Within one-shot HSE06 on r²SCAN+rVV10 orbitals and geometries, a vacuum-separated HfO2 (001) slab containing 8 cation layers and constructed from the monoclinic structure (space group P21/c) (bare) (remark: not checked against measurements) is found to have a surface energy (mean of both faces) of 1.62 J/m² and an energy relative to the bulk monoclinic (P21/c) phase of 333.4 meV per cation.
a vacuum-separated ZrO2 (110) slab containing 8 cation layers and constructed from the monoclinic structure (space group P21/c) (1×2 cell, bare) was studied in r²SCAN on r²SCAN+rVV10 geometries (remark: not checked against measurements), where its surface energy (mean of both faces) equals 1.49 J/m², its energy relative to the bulk monoclinic (P21/c) phase equals 448.1 meV per cation and its magnitude of the difference between its faces' vacuum levels equals 0.00 eV.